Simulation summary

Ba2Zn2SiSn (space group P-6m2) by r2SCAN+SOC → formation energy -0.53 eV per atom
LaN (space group P6_3/mmc) by rSCAN (remark: doubtful: it includes the strain energy of another functional's geometry) → relative energy vs. the wurtzite polymorph 263.4 meV per atom
PbSi5C4Ge2 (space group P3m1) by r²SCAN → V/N 14.8 Å3/atom
MnHfCl6 (space group R-3) by HISS (remark: doubtful) → hole effective mass (harmonic mean over directions) 1.353 mₑ
CaSnTi2O6 (space group Amm2) by WC → hole effective mass (harmonic mean over directions) 0.978 mₑ
Ti2CuAl9 (space group P-3m1) by PBEsol → electron-phonon resistivity at 300 K 18.4 μΩ cm
ZnCdSn3O8 (space group Cm), +0.5% uniaxial strain along [010] by PBEsol+D3(BJ) → strain energy 0.229 meV per atom, uniaxial normal stress (compression negative) 1.115 GPa
SrCa4CdTe6 (space group C2/m) by PET-OMAD-S (machine-learned potential) → formation energy -1.41 eV per atom
CaGeSe2 (space group Pm) by MACE-MPA-0 (machine-learned potential) (remark: without LO-TO splitting) → maximum zone-center phonon frequency (no LO-TO splitting) 188 cm-1
Ni2AuZn3 (space group P4/mmm), constrained to the Ni2AuCu3 lattice by HSE06 (remark: without LO-TO splitting) → maximum zone-center phonon frequency (no LO-TO splitting) 252 cm-1
Ni2GaAl (space group Fm-3m) by HSE06 → calculated band gap 0.00 eV
Fe2CuAl3 (space group P4/mmm), [110] axis strained uniaxially by -0.75% by TM → density of states within about 0.2 eV of the Fermi energy 0.763 states/eV per atom, DOS spin polarization near E_F -16.21 %, largest on-site spin moment 0.094 μB
CaRuCu2 (space group R3m) by HSE06 → density of states within about 0.2 eV of the Fermi energy 0.404 states/eV per atom, average Fermi velocity 4.283 10⁵ m/s
W2Se3Te (space group P3m1) by M06-SX → calculated band gap 1.42 eV
Au2CuAl3 (space group P-3m1) by PBEsol → density of states within about 0.2 eV of the Fermi energy 0.255 states/eV per atom
YInNb2O8 (space group P2) by PBEsol → V/N 12.3 Å3/atom
ScY2P (space group R-3m) by PBEsol (remark: without LO-TO splitting) → maximum zone-center phonon frequency (no LO-TO splitting) 312 cm-1
RbCu3SSe (space group P3m1), constrained to the CsCu3SSe lattice by HSE03 → calculated E_g (direct) 2.749 eV
FePtCoNi5 (space group P4/mmm) by PBEsol → V/N 11.2 Å3/atom
MgSc2Pd3 (space group P4/mmm) by HSE06 → calculated band gap 0.00 eV
CsIO3 (space group R3m) by AFQMC → atomisation energy per atom 3.113 eV per atom
LiAlSe2 (space group R-3m) by PET-OMat-S (machine-learned potential) → isotropic shear modulus μ (Hill approximation) 28.83 GPa, Young's modulus (Voigt–Reuss–Hill average) 72.03 GPa, stiffness matrix element C11 118.7 GPa, stiffness matrix element C12 34.22 GPa, stiffness matrix element C13 18.31 GPa, stiffness matrix element C33 70.41 GPa
In5Ga2Sb3As4 (space group R3m), [0001] axis strained uniaxially by -2.4% by PBEsol (remark: without LO-TO splitting) → maximum zone-center phonon frequency (no LO-TO splitting) 246 cm-1
Hf2Al (space group P-62m) by HSE06 → bulk modulus B_0 113 GPa
Rb4AuBr3 (space group Cmmm) by r²SCAN → static ε_r 5.1
AuCd-type MoIr, biaxially strained by +2% in the (001) plane by r²SCAN → density of states within about 0.2 eV of the Fermi energy 0.658 states/eV per atom, average Fermi velocity 5.865 10⁵ m/s, strain energy 24.41 meV per atom, half-trace of the in-plane stress tensor (compression negative) 12.58 GPa
Ca2SiSe5 (space group Cm) by r²SCAN (remark: without LO-TO splitting) → maximum zone-center phonon frequency (no LO-TO splitting) 478 cm-1
CaLaRu2Sn2 (space group P4mm) by rev-vdW-DF2 → V/N 24.9 Å3/atom
Rh2CuSi (space group Fm-3m) by PET-MAD-S 1.6 (machine-learned potential) → V/N 12.4 Å3/atom
ZrTi3S8 (space group R-3m) by rVV10 → bulk modulus B_0 39 GPa
GeSi7 (space group P-4m2), -4.5% uniaxial strain along [001] by WC → strain energy 14.20 meV per atom, uniaxial normal stress (compression negative) -4.598 GPa
HgZn4Te5 (space group I-4m2), sheared by +2.4% between the [100] and [001] axes by HSE06 → ⟨d_NN⟩ 2.674 angstrom, shortest Te–X distance (X in the first shell) 2.652 angstrom, maximum first-shell Te–neighbour separation r_max 2.819 angstrom